{"formula": "Ti(cyclo[CCHCHCHCHCH])(C6H6) adsorbed on Si/Ti-terminated Ti5Si3(0001)", "xc": "rev-vdW-DF2", "remark": "the program warned about an electronic state", "nearest surface Si distance from adsorbate Ti [angstrom]": 2.52, "shortest titanium-titanium bond from adsorbate to surface [angstrom]": 2.67, "nearest surface Ti distance from adsorbate C [angstrom]": 2.22, "nearest surface Si distance from adsorbate C [angstrom]": 1.99, "nearest surface Ti distance from adsorbate H [angstrom]": 2.14, "maximum Ti–C bond distance in the adsorbate [angstrom]": 2.50}
{"formula": "TiCpCl adsorbed on Si/Ti-terminated C54-TiSi2(131) (axes a < b < c)", "xc": "rev-vdW-DF2", "nearest surface Si distance from adsorbate Ti [angstrom]": 2.57, "shortest titanium-titanium bond from adsorbate to surface [angstrom]": 3.00, "nearest surface Ti distance from adsorbate C [angstrom]": 2.44, "nearest surface Ti distance from adsorbate H [angstrom]": 2.09, "nearest surface Ti distance from adsorbate Cl [angstrom]": 2.37, "maximum Ti–C bond distance in the adsorbate [angstrom]": 2.39}